HISS gives monoclinic ZnCdAl2Ga2O8 (#12) a shear modulus (Hill average) of 96.11 GPa, a Young's modulus (Hill average) of 251.2 GPa, a highest zone-centre vibration of the computed cell of 756.8 cm⁻¹, an energy of mixing from ZnCdGa4O8 and ZnCdAl4O8 in the C2/m structure of 21.09 meV/atom, a Poisson's ratio (Hill average) of 0.307 and a longitudinal speed of sound in a polycrystal of 7.724 km/s.
SevenNet-l3i5+D3(BJ) (machine-learned potential) predicts that Tl2H2TeSe (P-1) has a shear modulus (Hill average) of 3.02 GPa, a Young's modulus (Hill average) of 8.38 GPa, a highest zone-centre vibration of the computed cell of 4085 cm⁻¹, an energy of mixing from TlHSe and TlHTe in the P-1 structure of 4.969 meV/atom, a Poisson's ratio (Hill average) of 0.387 and a longitudinal speed of sound in a polycrystal of 1.611 km/s.